Calculated properties

Task: estimate the DFT (LDA) result for tetragonal Ba2Cu3O4Cl2 (I4/mmm) (+1.5% shear, axes [001] and [100]).
Answer: density of states within about 0.4 eV of the Fermi level 0.286 states/eV per atom, energy relative to the unstrained cell 0.199 meV/atom and shear stress 0.229 GPa

Task: estimate the DFT (PBE) result for cubic ScB12.
Answer: density of states within about 0.4 eV of the Fermi level 0.080 states/eV per atom

Task: estimate the DFT (r2SCAN) result for tetragonal Li2SrTa2S7 (I4/mmm) (remark: doubtful).
Answer: density of states within about 0.4 eV of the Fermi level 0.119 states/eV per atom

Q: What does PBEsol+D3(BJ) give for cubic ordered Si0.5Ge0.5C2P4 (P-43m)?
A: The density of states within about 0.4 eV of the Fermi level is 0.584 states/eV per atom.

Task: estimate the DFT (PBE) result for α-Nb2C (Pnma) (under uniaxial strain of +1.6% in the [010] direction).
Answer: density of states within about 0.4 eV of the Fermi level 0.476 states/eV per atom

Task: estimate the PBE+D3(BJ) result for hexagonal NbMo2ReS8 (P-6m2) ((0001)-plane biaxial strain: -2.25%, cell clamped out of plane).
Answer: density of states within about 0.4 eV of the Fermi level 0.407 states/eV per atom, largest spin moment on one atom 0.001 μB, energy relative to the unstrained cell 13.54 meV/atom and mean in-plane stress, positive in tension -4.977 GPa

Q: What does vdW-DF-C09 give for trigonal Ti3Mo3C2O4 (P-3m1) (in the Ti3Mo3C2N4 lattice) (remark: doubtful: the average over energy may be far from the value at the Fermi level itself, and can even change the other way)?
A: The density of states within about 0.4 eV of the Fermi level is 0.491 states/eV per atom.

Q: What does DFT (PBEsol) give for orthorhombic Fe3C (Pnma)?
A: The density of states within about 0.4 eV of the Fermi level is 0.972 states/eV per atom, the spin polarisation near the Fermi level is -5.50 % and the largest spin moment on one atom is 1.828 μB.

Q: What does DFT (r2SCAN) give for cubic AlV2O4 (Fd-3m)?
A: The density of states within about 0.4 eV of the Fermi level is 0.433 states/eV per atom, the spin polarisation near the Fermi level is 99.48 % and the largest spin moment on one atom is 2.247 μB.

Task: estimate the LDA (VWN) result for orthorhombic W2VN3 (Pmn2_1).
Answer: density of states within about 0.4 eV of the Fermi level 0.513 states/eV per atom

Task: estimate the DFT (PBEsol) result for monoclinic MoV3O8 (C2/m) ((001) biaxial strain, ε = -0.75%).
Answer: density of states within about 0.4 eV of the Fermi level 0.600 states/eV per atom, spin polarisation near the Fermi level 31.10 % and largest spin moment on one atom 0.836 μB

Task: estimate the WC result for tetragonal ReMoO6 (P4/nmm) (remark: doubtful).
Answer: density of states within about 0.4 eV of the Fermi level 0.153 states/eV per atom